## NiRu₂Mo₃ (P6̄m2, hexagonal)
vdW-DF-cx results
electronic DOS in a window of about ±0.2 eV centered on the Fermi energy: 0.869 states/eV per atom

## ZnCs₂F₅ (P4/mmm, tetragonal)
WC results
remark: doubtful: the average over energy may be far from the value at the Fermi level itself, and can even change the other way
electronic DOS in a window of about ±0.2 eV centered on the Fermi energy: 0.873 states/eV per atom

## ZrAgAl (P-6m2), -1.5% uniaxial strain along [0001]
SOGGA results
electronic DOS in a window of about ±0.2 eV centered on the Fermi energy: 0.720 states/eV per atom
mean Fermi speed: 3.535 10⁵ m/s
E(ε) − E(0): 1.047 meV/atom
uniaxial stress (+ tensile, − compressive): -0.978 GPa

## Zr2CO (R-3m), +1% uniaxial strain along [0001]
r2SCAN meta-GGA results
electronic DOS in a window of about ±0.2 eV centered on the Fermi energy: 0.286 states/eV per atom
mean Fermi speed: 6.609 10⁵ m/s
Drude ħω_p (rms average over x, y and z): 5.782 eV
unscreened plasma energy in the basal plane: 6.653 eV
bare c-axis plasma frequency ωp,c: 3.428 eV
product of resistivity and electron mean free path, averaged over directions: 12.40 10⁻¹⁶ Ω m²

## Cu₃S₂ (R32, rhombohedral), at the lattice parameters of Pd₃S₂
GGA-PBEsol results
remark: doubtful: the average over energy may be far from the value at the Fermi level itself, and can even change the other way
electronic DOS in a window of about ±0.2 eV centered on the Fermi energy: 1.064 states/eV per atom

## Fe₄CaSrGe₄ (Cmmm, orthorhombic)
r2SCAN meta-GGA results
electronic DOS in a window of about ±0.2 eV centered on the Fermi energy: 0.431 states/eV per atom
spin polarization P close to the Fermi level: 5.23 %
largest on-site spin moment: 2.807 μ_B

## WMoSr₂O₆ (P1̄, triclinic)
GGA-PBEsol results
electronic DOS in a window of about ±0.2 eV centered on the Fermi energy: 0.378 states/eV per atom

## InZnPt (F4̄3m, cubic)
SG4 results
electronic DOS in a window of about ±0.2 eV centered on the Fermi energy: 0.396 states/eV per atom
mean Fermi speed: 10.30 10⁵ m/s

## SnRhZr₆ (Pm3̄, cubic)
r2SCAN meta-GGA results
electronic DOS in a window of about ±0.2 eV centered on the Fermi energy: 1.223 states/eV per atom

## Au₂InSb (R3̄m, rhombohedral)
GGA-PBEsol results
electronic DOS in a window of about ±0.2 eV centered on the Fermi energy: 0.435 states/eV per atom
mean Fermi speed: 11.08 10⁵ m/s

## Co₂WTa₃ (Fmm2, orthorhombic), (001) in-plane biaxial strain of +1.5%
HSE06 hybrid DFT results
electronic DOS in a window of about ±0.2 eV centered on the Fermi energy: 0.563 states/eV per atom
E(ε) − E(0): 6.393 meV/atom
avg. in-plane stress (+ = tension): 4.776 GPa

## Mn₂ZrAs₂ (I4/mmm, tetragonal)
TPSS results
electronic DOS in a window of about ±0.2 eV centered on the Fermi energy: 0.741 states/eV per atom
spin polarization P close to the Fermi level: 20.15 %
largest on-site spin moment: 2.590 μ_B